{"compound": "electron-induced heterolysis SnH(CF₃) → SnH⁺ + CF₃⁻ in the gas phase", "method": "B2GP-PLYP-D3(BJ)//ωB97X-D3(BJ)", "remark": "not checked against measurements", "0 K thermochemical threshold energy [eV]": 7.93}
{"compound": "polar orthorhombic (Pca21) HfO2 with Ti on 6.25% of the cation sites", "system": "(111) film at +1% biaxial strain, one quasi-random Hf30Ti2O64 cell, single domain, axis 1 the long one and 3 along the polarization as counted from fluorite", "method": "DFT-LDA", "remark": "not checked against measurements", "elastic constant C11 [GPa]": 371, "elastic constant C22 [GPa]": 401, "elastic constant C33 [GPa]": 393, "elastic constant C23 [GPa]": 127, "elastic constant C13 [GPa]": 106, "elastic constant C12 [GPa]": 139}
{"compound": "Sc-doped m-HfO₂ (P21/c), 6.25 cat% Sc, with 1.56% compensating O vacancies", "system": "clamped to the polar phase's (001) plane at +1% biaxial strain, in its own lowest orientation, one quasi-random Hf30Sc2O63 cell", "method": "HSE06 on r2SCAN+rVV10 geometries", "remark": "not checked against measurements", "calculated bandgap energy (counting any defect levels) [eV]": 5.3}
{"compound": "hexagonal titanium", "space_group": "P6₃/mmc, no. 194", "system": "substitutional Mn impurity (Mn_Ti)", "method": "DFT (r2SCAN)", "magnetic moment on the Mn atom [μB]": 3.61, "defect relaxation volume [Å³]": -2.5, "d_min(Mn-Ti) [angstrom]": 2.85}
{"compound": "CH₃CHCH_ad → CH₃CCH_ad + H_ad on IrSi (011) (Si-terminated, axes b < a < c)", "method": "r2SCAN+rVV10//rev-vdW-DF2", "remark": "the same calculation in rev-vdW-DF2 missed its lab check", "forward barrier E_a,fwd, referenced to the adsorbed reactant [eV]": 0.89}
{"compound": "amorphous multicomponent oxide with In, Ga and Zn cations in a mole ratio of 3:2:1", "system": "O atom (bonded to 3 Ga; 2.71 Å from the defect) at an O vacancy (charge 0; the missing O was bonded to 2 In and 2 Ga; nearest metals In at 2.1 Å, In at 2.1 Å, Ga at 2.1 Å, Ga at 2.4 Å and In at 3.5 Å)", "method": "LAK on r2SCAN geometries", "remark": "such values missed their lab check; a learned potential made the glass", "¹⁷O NMR quadrupolar coupling parameter C_Q [MHz]": 4.81}
{"compound": "amorphous SiO₂ bearing 4.1 OH groups per square nanometer", "system": "Si atom (in a molecule with no bond to the surface; bonded to 3 Cl and Si; one of 2 alike) of intact adsorbed Si2Cl6, coverage 0.69 per nm²", "method": "r2SCAN on r2SCAN+rVV10 geometries", "remark": "one small patch, and a learned potential made the glass; the surface is metastable, as it has a lower form", "ground-state QTAIM charge of Si [e]": 2.26, "Si Bader charge (core-hole state, incl. hole charge) [e]": 1.40, "ΔN_Bader of the adsorbate (core-hole state minus ground state, overestimates charge transfer)": 0.05, "highest minus lowest initial-state Si 2p3/2 core-level shift (CLS) among like atoms [eV]": 0.11}
{"compound": "Ga₂O₃ in the amorphous phase", "system": "Ga atom (bonded to 4 O; 3.76 Å from the defect) at an O vacancy (charge 0; the missing O was bonded to 3 Ga; nearest metals Ga at 1.6 Å, Ga at 1.6 Å, Ga at 1.9 Å, Ga at 3.4 Å and Ga at 3.5 Å)", "method": "DFT (r2SCAN)", "remark": "such values missed their lab check; a learned potential made the glass", "quadrupole interaction constant C_Q of the ⁷¹Ga nucleus [MHz]": 9.2, "η (EFG)": 0.74}
{"compound": "AlF₃ (bulk)", "space_group": "R-3c", "system": "etch reaction AlF3(s) + 3 Hhfac(g) → Al(hfac)3(g) + 3 HF(g)", "method": "ωB97M-V//r2SCAN+rVV10", "remark": "only r2SCAN+rVV10 has a lab check's verdict", "overall reaction energy, normalized per atom removed [eV]": 1.67}
{"compound": "Cu (111), bare", "system": "reaction Ru(dmbd)(CO)3 → Ru(CO)3* + dmbd* (Ru(dmbd)(CO)3 = tricarbonyl(2,3-dimethylbutadiene)ruthenium) at a full inhibitor layer of ethanol (bound by EtOH → C2H5O* + ½ H2; 4.7 per nm²), less one molecule per cell,, 1.48 nm² cell, gas at 10 Pa", "method": "transition-state theory on r2SCAN+rVV10", "remark": "not checked against measurements; a by-product's leaving isn't counted; from a constrained structure, not a true saddle; the inhibitors move aside, over an unknown barrier; the product can fall back, so it assumes a further step that takes 1 s; with estimated vibrations", "log10 of the site-normalized net reaction rate in s⁻¹ at 150 °C, with competing channels neglected": -4.5, "log10 of the site-normalized net reaction rate in s⁻¹ at 250 °C, with competing channels neglected": -6.4, "log10 of the site-normalized net reaction rate in s⁻¹ at 350 °C, with competing channels neglected": -7.7}
{"compound": "the reaction Ru(cyclo[CCH2CH2CHCHCH2CH2CH])(CO)3* → Ru(CO)3* + cyclo[CCH2CH2CHCHCH2CH2CH]* on Ru(0001)", "method": "r2SCAN+rVV10//rev-vdW-DF2", "remark": "the same calculation in rev-vdW-DF2 missed its lab check; a ligand is bound by another atom than usual; the saddle is mainly another motion than the bond's breaking", "forward barrier E_a,fwd, referenced to the adsorbed reactant [eV]": 0.06}
{"compound": "monoclinic IGZO", "space_group": "P2/m, no. 10", "system": "Se-on-O substitution (Se_O), Ga and Zn ordered in rows, charge +1, spin 1/2, on the O site with 2 Ga and 2 Zn at a mean 2.03 Å, about Cs symmetry, nucleus: Zn with 4 O at 1.90 to 2.03 Å and 1 Se at 2.51 Å, 2.51 Å from the atom with the most spin", "method": "hybrid DFT (HSE06)", "remark": "this charge is never the stable one", "zinc-67 nuclear quadrupole coupling constant (NQCC) [MHz]": -10.0, "quadrupole asymmetry parameter": 0.12, "atomic spin population (Voronoi partitioning) [electrons]": 0.045, "l = 0 projected spin population in the atom's PAW sphere [electrons]": -0.006, "PAW-sphere p spin population of the atom [electrons]": -0.005, "N_d↑ − N_d↓ in the atom's PAW sphere [electrons]": 0.041}
{"compound": "H-passivated Si(100)-(2×1), each dimer atom bonded to one H", "system": "reaction Si-H* + MoOCl4 → Si-MoOCl3* + HCl (ligand exchange on a hydrogen-ended surface), 1.18 nm² cell", "method": "RPBE//r2SCAN+rVV10", "remark": "not checked against measurements; a higher saddle may lie on the way; a more strongly bound state lies off this path; the path was followed in a higher electronic state", "activation barrier relative to the adsorbed state [eV]": 1.40, "overall activation energy, largest rise from any state to a later one, with desorption included [eV]": 1.69}
{"compound": "a free-standing (001) film of 8 cation layers cut from polar orthorhombic (Pca21) ZrO2", "system": "polar axis c, with 2 × (O replaced by 2 F) on each face per 27 Å² cell, faces named by its polarization as cut", "method": "r2SCAN+rVV10", "remark": "not checked against measurements; the film left that phase as it relaxed, and what it became depends on the search", "effective CN in cation plane 7, counted from the surface toward which the polarization points": 6.7, "effective CN in cation plane 8, counted from the surface toward which the polarization points": 6.9}
{"compound": "ferroelectric Pca2_1 Hf₀.₅Zr₀.₅O₂(001) film sandwiched between Mo(110) electrodes under short-circuit conditions", "system": "8 cation planes thick, ordered alloy, bcc Mo strained to fit the film, single domain, polarization counted from cubic fluorite, with Si in place of all the outermost cations at its top interface, polarized away from the top interface", "method": "RPBE on r2SCAN+rVV10 geometries", "remark": "the same calculation in HSE06 missed its lab check", "electron barrier height for polarization directed away from the interface [eV]": 1.32, "electron injection barrier at the electrode to which the polarization points [eV]": 1.30, "φ_Bp at the interface where P points from the electrode into the film [eV]": 2.88, "hole injection barrier at the electrode to which the polarization points [eV]": 2.89}
{"compound": "α-aluminium oxide", "space_group": "R3̄c, no. 167", "system": "Cd-on-Al substitution (Cd_Al), charge -1", "method": "r2SCAN + T-matrix", "remark": "not checked against measurements; the defect's scattering is probably a little low; a weak resonance can come from the cell's size", "resonant frequency of phonon–defect scattering [THz]": 3.4}